Calculated properties

At the r2SCAN + transition-state theory with a kT/h prefactor level, a near-interface V_O at Si(001)/SiO2, interface model 3 (0.9 Å into the Si from interface 1, total charge +1, reaction: Si-H-Si → Si-Si + H on a nearby anion) (remark: one path at one site in one model; not checked against measurements) shows a decadic logarithm of the forward rate constant in 1/s, corrected for zero-point energy, at 125 °C of -9.6, a decadic logarithm of the forward rate constant in 1/s, corrected for zero-point energy, at 400 °C of -0.2, a common logarithm of the zero-point-corrected back-reaction rate in s⁻¹ at 125 °C of 2.9 and a common logarithm of the zero-point-corrected back-reaction rate in s⁻¹ at 400 °C of 7.2.